Computed values

monolayer PtSe2 on a polar monolayer of CuInP2Se6, √3×√3 on 1×1 cells, rotated by 30°, the polar layer strained to fit, the polar layer's dipole away from PtSe2, which lies on its side without the Cu
functional: rev-vdW-DF2
remark: not checked against measurements
valence-band maximum (VBM) vs. vacuum above the slab: -5.781 eV
E_CBM w.r.t. the vacuum above the top surface: -5.074 eV

uncovered Ir(111) surface, reaction Cu(acac)2 → Cu(acac)* + acac* (dissociative adsorption), 1.02 nm² cell
functional: r²SCAN+rVV10
ΔZPE of reaction (separated reactants → product): -0.04 eV